DFT results

AgCaSb (space group P6_3mc); r²SCAN and r²SCAN+rVV10; largest Pockels coefficient: 5.06 pm/V; largest n3r: 259 pm/V; largest n3r over the permittivity along the field: 11.3 pm/V
Sn2(PO4)Cl (space group Ama2); r2SCAN meta-GGA; largest Pockels coefficient: 5.24 pm/V; largest n3r: 47.9 pm/V; largest n3r over the permittivity along the field: 3.72 pm/V
GaAgGeSe4 (space group I-4); r²SCAN and r²SCAN+rVV10; largest Pockels coefficient: 5.94 pm/V; largest n3r: 116 pm/V; largest n3r over the permittivity along the field: 11.8 pm/V
kalsilite (KAlSiO4) (space group P63); r2SCAN meta-GGA; largest Pockels coefficient: 0.88 pm/V; largest n3r: 3.16 pm/V; largest n3r over the permittivity along the field: 0.49 pm/V
Zn3BeS4 (space group P-43m); r2SCAN meta-GGA; largest Pockels coefficient: 1.39 pm/V; largest n3r: 17.1 pm/V; largest n3r over the permittivity along the field: 2.06 pm/V; refractive index: 2.306
W3MoSe4S4 (space group P3m1); r²SCAN and r²SCAN+rVV10; largest Pockels coefficient: 0.13 pm/V; largest n3r: 4.75 pm/V; largest n3r over the permittivity along the field: 0.36 pm/V
MoW3Se2S6 (space group P3m1); r²SCAN and r²SCAN+rVV10; largest Pockels coefficient: 0.25 pm/V; largest n3r: 4.38 pm/V; largest n3r over the permittivity along the field: 0.63 pm/V
Al6Sr4O12Te (space group I-43m); r2SCAN meta-GGA; largest Pockels coefficient: 0.31 pm/V; largest n3r: 1.56 pm/V; largest n3r over the permittivity along the field: 0.18 pm/V; refractive index: 1.708
VLiCs2O4 (space group Cmc2_1); r2SCAN meta-GGA; largest Pockels coefficient: 3.67 pm/V; largest n3r: 18.8 pm/V; largest n3r over the permittivity along the field: 2.49 pm/V
BiMg2AlO6 (space group R3); r2SCAN meta-GGA; largest Pockels coefficient: 4.06 pm/V; largest n3r: 35.0 pm/V; largest n3r over the permittivity along the field: 2.70 pm/V
Al4Sc2Sr6O15 (space group C2); r2SCAN meta-GGA; largest Pockels coefficient: 1.91 pm/V; largest n3r: 11.8 pm/V; largest n3r over the permittivity along the field: 0.65 pm/V
ordered Mg0.5Cd0.5Se (space group Cm); r²SCAN and r²SCAN+rVV10; largest Pockels coefficient: 2.81 pm/V; largest n3r: 32.7 pm/V; largest n3r over the permittivity along the field: 4.09 pm/V
WZ gallium(III) arsenide; r2SCAN meta-GGA; largest Pockels coefficient: 2.74 pm/V; largest n3r: 105 pm/V; largest n3r over the permittivity along the field: 7.82 pm/V
AlMnSi (space group I4mm); r2SCAN meta-GGA; largest Pockels coefficient: 1.28 pm/V; largest n3r: 110 pm/V; largest n3r over the permittivity along the field: 2.98 pm/V
Sr3P4 (space group Fdd2); r²SCAN and r²SCAN+rVV10; largest Pockels coefficient: 1.19 pm/V; largest n3r: 29.6 pm/V; largest n3r over the permittivity along the field: 2.15 pm/V
MgAu2S4O16 (space group Fdd2); r2SCAN meta-GGA; largest Pockels coefficient: 1.14 pm/V; largest n3r: 8.16 pm/V; largest n3r over the permittivity along the field: 1.24 pm/V